First-principles data

the gas-phase dissociative electron attachment e⁻ + Ru(EtCp)Me(CO)2 → Ru(EtCp)Me(CO)⁻ + CO was studied in r²SCAN-D4//ωB97X-D3(BJ) (remark: not checked against measurements), where its thermochemical threshold at 0 K equals 0.97 eV.
the gas-phase reaction e + CHFClI → CFClI + H⁺ + 2e was studied in CCSD(T)//ωB97X-D3(BJ), where its thermochemical threshold at 0 K equals 17.66 eV.
the gas-phase dissociative electron attachment e⁻ + CuH(dmap) → Cu(dmap) + H⁻ (dmap: 1-dimethylamino-2-propoxo) was studied in PBE0-D3(BJ)//ωB97X-D3(BJ) (remark: not checked against measurements), where its thermochemical threshold at 0 K equals 1.79 eV.
the gas-phase dissociative ionization e⁻ + PH2Me → PHMe⁺ + H + 2 e⁻ was studied in CCSD(T)//ωB97X-D3(BJ) (remark: not checked against measurements), where its thermochemical threshold at 0 K equals 12.12 eV.
the gas-phase ion-pair formation e⁻ + InCl2(OEt) → InCl2⁻ + OEt⁺ (rearranged) + e⁻ was studied in r²SCAN-D4//ωB97X-D3(BJ) (remark: not checked against measurements), where its thermochemical threshold at 0 K equals 5.90 eV.
Within CCSD(T)//ωB97X-D3(BJ), the gas-phase dissociative electron attachment e⁻ + AlMe2(O2CH) → AlMe(O2CH)⁻ (rearranged) + CH3 (remark: not checked against measurements) is found to have a thermochemical threshold at 0 K of 2.52 eV.
the gas-phase dissociative electron attachment e⁻ + Si(NHtBu) → Si⁻ + NHtBu was studied in B2GP-PLYP-D3(BJ)//ωB97X-D3(BJ) (remark: not checked against measurements), where its thermochemical threshold at 0 K equals 2.93 eV.
the gas-phase ion-pair formation e⁻ + tBuCHO → tBu⁺ + HCO⁻ + e⁻ (parent molecule: 2,2-dimethylpropanal) was studied in PBE0-D3(BJ)//ωB97X-D3(BJ) (remark: not checked against measurements), where its thermochemical threshold at 0 K equals 9.78 eV.
Cl⁻ loss from gaseous BCl$_3$(thf) upon electron attachment to leave BCl$_2$(thf) (thf: tetrahydrofuran) was studied in r²SCAN-D4//ωB97X-D3(BJ) (remark: not checked against measurements), where its thermochemical threshold at 0 K equals 1.24 eV.
the gas-phase dissociative ionization e⁻ + MoHF3 → MoF3 + H⁺ + 2 e⁻ was studied in CCSD(T)//ωB97X-D3(BJ) (remark: not checked against measurements), where its thermochemical threshold at 0 K equals 16.03 eV.
Within PBE0-D3(BJ)//ωB97X-D3(BJ), the reaction PO$_2$(g) + e⁻ → PO⁺(g) + O(g) + 2e⁻ (remark: not checked against measurements) is found to have a thermochemical threshold at 0 K of 13.75 eV.
Within r²SCAN-D4//ωB97X-D3(BJ), the electron-impact fragmentation of CHFI$_2$ gas into the cation CFI$_2$⁺ and the atomic anion H⁻ (remark: not checked against measurements) is found to have a thermochemical threshold at 0 K of 10.77 eV.